When Hf2O5Sn (C2/c, monoclinic) is calculated with hybrid DFT (HSE06), the magnetization M is 0.00 Bohr magnetons per atom.
We ran DFT (r2SCAN) on CaO5Sr4 (P2/m, monoclinic) and found that its density is 4.55 g/cm^3 and its E_coh per atom is 5.27 eV atom⁻¹.
We ran r2SCAN+rVV10 on GeIn14MnSe16Te8 (Cm, monoclinic) (remark: the magnetic order is undecided) and found that its magnetization M is 0.12 Bohr magnetons per atom.
We ran DFT (r2SCAN) on Al6CoFe5 (P2/m, monoclinic) and found that its density is 5.61 g/cm^3, its energy above the convex hull of competing phases is 48 meV per atom, its E_coh per atom is 4.38 eV atom⁻¹ and its total density of states (TDOS) at E_F is 0.48 per eV per atom.
When AuAl3 (Cmcm) (no spin) is calculated with DFT (r2SCAN), the formation energy is -0.25 eV atom⁻¹.
We ran r2SCAN+U on Ni5SiO7 (R3m) and found that its maximum local moment m_max is 1.72 μ_B, its volume magnetization μ_0M is 0.10 T and its energy advantage of parallel spin alignment over the best alternative arrangement is -71 meV per magnetic atom.
We ran DFT (r2SCAN) on a (100)-oriented CN7Ti8 surface (Fm-3m, cubic) and found that its surface energy per unit area is 1.50 J m-2.
We ran r2SCAN, from the Fermi surface on AlNiSc (P-62m, hexagonal) and found that its average plasma frequency is 4.35 eV.
When H_i in C26Sc6Zr21 (Fm-3m, cubic) is calculated with DFT (r2SCAN), the binding energy for single-H insertion is 1.46 eV, the volume change on inserting one H atom is -1.4 Å3 and the net cell magnetic moment change ΔM for one added H atom is -0.95 μ_B.
When BNiPt2 (Pnma, orthorhombic) is calculated with DFT (r2SCAN), the cell volume per atom is 11.9 Å^3/atom.
We ran DFT (r2SCAN) on a (111)-oriented MnP-type TeZr surface and found that its surface energy per unit area is 0.92 J m-2.
When Cu3Ni (Cmmm, orthorhombic) is calculated with DFT (r2SCAN) (remark: the magnetic order is undecided), the magnetization M is 0.08 Bohr magnetons per atom.
When BiPtTe (P-3m1, trigonal) is calculated with DFT (r2SCAN), the magnetization M is 0.00 Bohr magnetons per atom.
When Ca2O5TiZn (Ima2, orthorhombic) is calculated with DFT (r2SCAN), the shear modulus is 59 GPa and the tensile modulus is 154 GPa.
When a (111)-oriented Hf2IrMn surface (Fm-3m, cubic) (non-spin-polarized) is calculated with DFT (r2SCAN), the surface energy per unit area is 2.89 J m-2.
When Zn2AlSbSe2 (Imm2) is calculated with DFT (r2SCAN), the formation energy is -0.64 eV atom⁻¹.
When As4Cs4GeSi (I222, orthorhombic) (gap: HSE06, wavelength: 589, thickness: 500) is calculated with r2SCAN with independent particles and HSE06's gap, at long wavelengths, the long-wavelength refractive index (IPA) is 2.48 and the static birefringence Δn (IPA) is 0.365.
We ran the study of doping limits (r2SCAN, against HSE06's band edges) on CuLiN4P2 (C222_1, orthorhombic) and found that its E_CBM − E_pin for n-type doping is 3.77 eV and its Fermi-level limit for hole doping, measured upward from the top of the valence band is -1.24 eV.
When B8EuF32Mg3 (P-1, triclinic) is calculated with r2SCAN+rVV10 (remark: the magnetic order is undecided), the maximum local moment m_max is 6.75 μ_B, the volume magnetization μ_0M is 0.16 T and the energy advantage of parallel spin alignment over the best alternative arrangement is 0.0 meV per magnetic atom.
We ran DFT (r2SCAN) on B2O5Ti (Pbcn, orthorhombic) and found that its formation energy is -2.83 eV atom⁻¹.
We ran r2SCAN+rVV10 on Bi2La5O12 (C2/m, monoclinic) and found that its magnetization M is 0.00 Bohr magnetons per atom.
When B3BeKO6 (C222_1, orthorhombic) is calculated with DFT (r2SCAN), the density is 2.28 g/cm^3, the energy above the convex hull of competing phases is 89 meV per atom and the E_coh per atom is 6.23 eV atom⁻¹.
We ran r2SCAN+rVV10 on Bi29In31O (P1, triclinic) and found that its density is 8.72 g/cm^3, its energy above the convex hull of competing phases is 36 meV per atom, its E_coh per atom is 2.66 eV atom⁻¹ and its total density of states (TDOS) at E_F is 0.25 per eV per atom.
We ran r2SCAN+rVV10 on Ca4Se5Sn (I4/m, tetragonal) and found that its formation energy is -1.94 eV atom⁻¹.
We ran hybrid DFT (HSE06) on Ge2WN4 (P63/mmc) and found that its calculated min. direct gap is 2.36 eV and its calculated electronic band gap E_g with SOC included is 1.49 eV.
We ran DFT (r2SCAN) on Br4F2Hf3Mo4N6S8Zr3 (P1, triclinic) and found that its cell volume per atom is 19.4 Å^3/atom.
We ran DFT (r2SCAN) on S8SnZr4 (R-3m, rhombohedral) and found that its magnetization M is 0.00 Bohr magnetons per atom.
When CdP6ON10 (C2/m) is calculated with r2SCAN+rVV10, the calculated energy gap is 4.36 eV.
We ran hybrid DFT (HSE06) on AcFeMnO12Sr3Ti2 (I4_1/amd, tetragonal) and found that its calculated min. direct gap is 3.24 eV.
When Au3Mn2 (P4_132, cubic) is calculated with DFT (r2SCAN), the bulk modulus B_0 is 121 GPa.
When a (110)-oriented BiGaO3 surface (Cmc2_1, orthorhombic) is calculated with DFT (r2SCAN), the surface energy per unit area is 0.55 J m-2.
When the (100) surface of Cu2Ti5O11 (P-1) is calculated with r2SCAN+U (remark: with the H2O split), the adsorption energy of H2O at a cation site is -1.71 eV.